Calculated properties

HSE06 on r2SCAN geometries run on amorphous phase of In-Ga-Zn-O with 5:1:3 cation stoichiometry, H atom (neighbours In at 1.85 Å (which has 5 O), Zn at 1.90 Å (4 O); nearest O at 2.62 and 2.69 Å) at an O vacancy holding one H (charge -1; as H on metal; the missing O was bonded to 3 In and 1 Zn; nearest metals In at 1.7 Å, Zn at 2.1 Å, In at 2.5 Å, In at 2.6 Å and In at 3.4 Å) (remark: such values missed their lab check, which had only other elements; a learned potential made the glass; it may ionize in a larger cell; metals trap two of the electrons, and in HSE06 such forms are almost never as stable as charge +1) finished: ²H quadrupolar coupling constant (C_Q) = 0.036 MHz, EFG tensor asymmetry = 0.68
LAK on r2SCAN geometries run on amorphous phase of In-Ga-Zn-O with 2:1:3 cation stoichiometry, H atom (neighbours Zn at 1.61 Å (which has 3 O), In at 2.11 Å (5 O), In at 2.33 Å (4 O); nearest O at 2.73 and 2.84 Å) at an O vacancy holding one H (charge -1; as H on metal; the missing O was bonded to 2 In and 1 Zn; nearest metals Zn at 1.8 Å, In at 2.1 Å, In at 2.3 Å, In at 3.3 Å and In at 3.4 Å) (remark: such values missed their lab check, which had only other elements; a learned potential made the glass; metals trap two of the electrons, and in HSE06 such forms are almost never as stable as charge +1; includes a lasting rearrangement of the glass) finished: ²H quadrupolar coupling constant (C_Q) = 0.054 MHz, EFG tensor asymmetry = 0.56
LAK on r2SCAN geometries run on amorphous phase of In-Ga-Zn-O with 1:2:1 cation stoichiometry, H atom (of a hydroxyl; nearest O at 0.966 and 2.55 Å; its O has Zn at 1.99 Å (which has 4 O), Zn at 2.02 Å (4 O), Zn at 2.14 Å (4 O)) at interstitial H (charge -1; as a hydroxyl; nearest metals Zn at 2.5 Å, Zn at 2.5 Å, Zn at 2.5 Å, Ga at 3.2 Å and Ga at 3.2 Å) (remark: such values missed their lab check, which had only other elements; a learned potential made the glass; metals trap two of the electrons, and in HSE06 such forms are almost never as stable as charge +1; includes a lasting rearrangement of the glass) finished: ²H quadrupolar coupling constant (C_Q) = 0.302 MHz, EFG tensor asymmetry = 0.01
LAK on r2SCAN geometries run on amorphous InGaZnO4, H atom (neighbours Zn at 1.59 Å (which has 3 O), In at 1.93 Å (5 O); nearest O at 2.67 and 2.70 Å) at interstitial H (charge -1; as H on metal; nearest metals Zn at 1.6 Å, In at 1.9 Å, Zn at 2.6 Å, Ga at 3.0 Å and In at 3.3 Å) (remark: such values missed their lab check, which had only other elements; a learned potential made the glass; usually not the lowest form at this charge) finished: ²H quadrupolar coupling constant (C_Q) = 0.079 MHz, EFG tensor asymmetry = 0.17
HSE06 on r2SCAN geometries run on amorphous phase of In-Ga-Zn-O with 5:1:6 cation stoichiometry, H atom (neighbours In at 1.84 Å (which has 5 O), Zn at 2.21 Å (4 O); nearest O at 2.63 and 2.67 Å) at interstitial H (charge -1; as H on metal; nearest metals In at 1.8 Å, Zn at 2.2 Å, Zn at 2.5 Å, Zn at 3.2 Å and In at 3.3 Å) (remark: such values missed their lab check, which had only other elements; a learned potential made the glass; usually not the lowest form at this charge) finished: ²H quadrupolar coupling constant (C_Q) = 0.047 MHz, EFG tensor asymmetry = 0.17
LAK on r2SCAN geometries run on amorphous form of In2O3, H atom (neighbours In at 1.88 Å (which has 4 O), In at 2.35 Å (4 O), In at 2.42 Å (5 O); nearest O at 2.86 and 2.89 Å) at an O vacancy holding one H (charge +1; as H on metal; the missing O was bonded to 3 In; nearest metals In at 2.2 Å, In at 2.2 Å, In at 2.3 Å, In at 3.8 Å and In at 3.8 Å) (remark: such values missed their lab check, which had only other elements; a learned potential made the glass) finished: ²H quadrupolar coupling constant (C_Q) = 0.042 MHz, EFG tensor asymmetry = 0.36
LAK on r2SCAN geometries run on amorphous indium-zinc oxide (5:1 In:Zn), H atom (neighbours In at 1.92 Å (which has 4 O), In at 1.97 Å (4 O), In at 2.39 Å (5 O); nearest O at 2.66 and 2.79 Å) at an O vacancy holding two H (charge +2; as one H on metal and a hydroxyl; the missing O was bonded to 3 In; nearest metals In at 2.1 Å, In at 2.1 Å, In at 2.3 Å, In at 3.4 Å and In at 3.6 Å) (remark: such values missed their lab check, which had only other elements; a learned potential made the glass; includes a lasting rearrangement of the glass) finished: ²H quadrupolar coupling constant (C_Q) = 0.052 MHz, EFG tensor asymmetry = 0.19
LAK on r2SCAN geometries run on amorphous phase of In-Ga-Zn-O with 1:1:4 cation stoichiometry, H atom (of a hydroxyl; nearest O at 0.973 and 2.60 Å; its O has Zn at 1.98 Å (which has 5 O), Zn at 1.99 Å (4 O)) at interstitial H (charge -1; as a hydroxyl; nearest metals Zn at 2.2 Å, Zn at 2.4 Å, Zn at 2.4 Å, Ga at 2.6 Å and In at 2.9 Å) (remark: such values missed their lab check, which had only other elements; a learned potential made the glass; it may ionize in a larger cell; metals trap two of the electrons, and in HSE06 such forms are almost never as stable as charge +1) finished: ²H quadrupolar coupling constant (C_Q) = 0.276 MHz, EFG tensor asymmetry = 0.04
HSE06 on r2SCAN geometries run on amorphous phase of In-Ga-Zn-O with 10:1:1 cation stoichiometry, H atom (neighbours In at 1.78 Å (which has 4 O), In at 2.10 Å (5 O); nearest O at 2.51 and 2.77 Å) at an O vacancy holding two H (charge 0; as two H on metals; the missing O was bonded to 3 In and 1 Zn; nearest metals In at 2.1 Å, In at 2.2 Å, Zn at 2.3 Å, In at 3.1 Å and In at 3.2 Å) (remark: such values missed their lab check, which had only other elements; a learned potential made the glass) finished: ²H quadrupolar coupling constant (C_Q) = 0.062 MHz, EFG tensor asymmetry = 0.07
HSE06 on r2SCAN geometries run on amorphous phase of In-Ga-Zn-O with 1:3:6 cation stoichiometry, H atom (of a hydroxyl; nearest O at 0.974 and 1.85 Å; its O has Zn at 1.96 Å (which has 4 O), Zn at 1.96 Å (5 O)) at interstitial H (charge -1; as a hydroxyl; nearest metals Zn at 2.4 Å, Zn at 2.4 Å, Zn at 2.6 Å, Zn at 2.7 Å and In at 2.7 Å) (remark: such values missed their lab check, which had only other elements; a learned potential made the glass; it may ionize in a larger cell; metals trap two of the electrons, and in HSE06 such forms are almost never as stable as charge +1) finished: ²H quadrupolar coupling constant (C_Q) = 0.263 MHz, EFG tensor asymmetry = 0.04
LAK on r2SCAN geometries run on amorphous phase of In-Ga-Zn-O with 2:1:2 cation stoichiometry, H atom (neighbours In at 1.92 Å (which has 5 O), In at 2.01 Å (5 O); nearest O at 2.63 and 2.76 Å) at an O vacancy holding two H (charge +2; as one H on metal and a hydroxyl; the missing O was bonded to 2 In and 2 Zn; nearest metals In at 2.2 Å, In at 2.6 Å, Zn at 2.7 Å, Zn at 3.0 Å and In at 3.8 Å) (remark: such values missed their lab check, which had only other elements; a learned potential made the glass; the structure isn't a minimum in HSE06; the sign means little, as η is near 1) finished: ²H quadrupolar coupling constant (C_Q) = 0.031 MHz, EFG tensor asymmetry = 0.98
LAK on r2SCAN geometries run on amorphous In-Ga-Zn oxide (In:Ga:Zn = 3:2:1), H atom (of a hydroxyl; nearest O at 0.979 and 1.93 Å; its O has In at 2.10 Å (which has 5 O), Zn at 2.17 Å (5 O), In at 2.41 Å (4 O)) at interstitial H (charge -1; as a hydroxyl; nearest metals Zn at 2.3 Å, In at 2.5 Å, Ga at 2.6 Å, In at 2.8 Å and In at 3.4 Å) (remark: such values missed their lab check, which had only other elements; a learned potential made the glass; it may ionize in a larger cell; metals trap two of the electrons, and in HSE06 such forms are almost never as stable as charge +1) finished: ²H quadrupolar coupling constant (C_Q) = 0.256 MHz, EFG tensor asymmetry = 0.02